First-principles data

NaCaNpBr6 [P-31c, no. 163]
functional: r2SCAN+rVV10
magnetic moment: 0.4 μB/atom

Ca5Pd2Bi [I4/mcm, no. 140]
functional: r2SCAN
σ_abs/V for a small spherical nanoparticle in water at λ = 400–700 nm: 23 μm²/μm³
σ_abs/V for a small spherical nanoparticle in water at λ = 700–1350 nm: 11 μm²/μm³

K4ZnO3 [P-1]
functional: r2SCAN
dNN(Zn–O): 1.89 Å
dNN(K–O): 2.57 Å

Mn3Cr2V(PO4)6 [P1, no. 1]
functional: r2SCAN+U
compression modulus: 141 GPa

CaTeO4 [I41/a]
functional: HSE06
calculated energy gap: 4.1 eV

CrIrO4 [Cmmm, no. 65]
functional: r2SCAN
Curie point: 270 K
mean-field transition temperature TMF: 356 K
Weiss constant θ: 356 K
energy span of the magnon dispersion: 248 meV

LaFe2C3 [Cmcm]
functional: r2SCAN
lanthanum 5d occupation number per atom: 1.8
La 5d-band center vs. EF (occupied states): -3.41 eV
lanthanum 4f occupation number per atom: 0.2
La 4f-band center vs. EF (occupied states): -2.05 eV
iron 3d occupation number per atom: 6.7
Fe 3d-band center vs. EF (occupied states): -2.81 eV

Sr2Cu2Si [C2/c, no. 15]
functional: r2SCAN
reflectance at 450 nm: 50 %
reflectance at 550 nm: 53 %
reflectance at 633 nm: 57 %
reflectance at 650 nm: 56 %

Y10RhCd3 [P63/mmc]
functional: r2SCAN
yttrium 4d occupation number per atom: 2.1
Y 4d-band center vs. EF (occupied states): -1.20 eV
rhodium 4d occupation number per atom: 8.4
Rh 4d-band center vs. EF (occupied states): -2.92 eV
cadmium 4d occupation number per atom: 9.9
Cd 4d-band center vs. EF (occupied states): -8.77 eV

BaSr2MoN4 [Pmn21]
functional: r2SCAN shifted to the HSE06 gap
refractive index na at 589 nm: 2.44
index of refraction along b at a wavelength of 589 nm: 2.44
refractive index n in the crystallographic c direction at λ = 589 nm: 2.40

NaPu5Br12 [C2/m, no. 12]
functional: HSE06
calculated bandgap Eg for a single spin orientation: 5.72 eV

LaZr2Ir2 [I4/mmm]
functional: r2SCAN
enthalpy of formation: -0.9 eV/atom

SrTa4S8 [P-1]
functional: r2SCAN+rVV10
enthalpy of formation: -1.4 eV/atom

Cs6Au2HCl3 [C2/m, no. 12]
functional: r2SCAN+rVV10
mean Bader atomic volume of cesium: 40.6 Å^3
mean Bader atomic volume of gold: 49.1 Å^3
mean Bader atomic volume of hydrogen: 25.0 Å^3
mean Bader atomic volume of chlorine: 39.6 Å^3

MgPdAuSn [F-43m, no. 216]
functional: r2SCAN
electronic density of states N(EF) with SO coupling: 0.26 per eV per atom

Ni7AlSb2P2 [I4/mmm]
functional: r2SCAN
CIE 1976 lightness: 83
redness (a*): 3
CIELAB b*: 3
CIELAB chroma: 4

Sc2MgHf [R-3m, no. 166]
functional: r2SCAN
real dielectric function ε1(633 nm): -4.9
dielectric loss factor ε″ at 633 nm wavelength: 19

LaMgBi2 [P4/nmm, no. 129]
functional: r2SCAN+rVV10
ρ × λ (worst axis): 45.8 ×10⁻¹⁶ Ω m²
spin polarization of the current: 4 %

Y2MnTe4 [Fd-3m, no. 227]
functional: HSE06
calculated Eg (direct): 1.23 eV
bandgap calculated with spin–orbit coupling (SOC): 1.00 eV

CdMoPoO6 [P-421m]
functional: r2SCAN+rVV10
energy separation ΔE to the next valence band: 0.01 eV

Mg2CrTa2O8 [P-1, no. 2]
functional: r2SCAN+U
mean Bader effective charge QB of Mg: 1.76 e
mean Bader effective charge QB of Cr: 1.57 e
mean Bader effective charge QB of Ta: 2.97 e
mean Bader effective charge QB of O: -1.38 e

NbGa2 [Pnma]
functional: r2SCAN
calculated energy gap: 0.0 eV

Ni2AlSi [P4/mmm, no. 123]
functional: r2SCAN
bare plasma frequency ωpl: 6.30 eV
square root of the mean-square Fermi velocity: 8.59 ×10⁵ m/s
product of electrical resistivity ρ and carrier mean free path λ: 10.8 ×10⁻¹⁶ Ω m²
lowest Drude plasma frequency: 5.34 eV
max. plasma freq.: 6.72 eV
figure of merit ρλ along the optimal transport axis: 9.41 ×10⁻¹⁶ Ω m²

Ti2Ni2Pd2InAl [P-4m2, no. 115]
functional: r2SCAN
interband imaginary permittivity ε″ at 0.5 eV: 56
interband imaginary permittivity ε″ at 0.75 eV: 44
interband imaginary permittivity ε″ at 1 eV: 29
interband imaginary permittivity ε″ at 1.25 eV: 18
interband imaginary permittivity ε″ at 1.5 eV: 17
interband imaginary permittivity ε″ at 2 eV: 18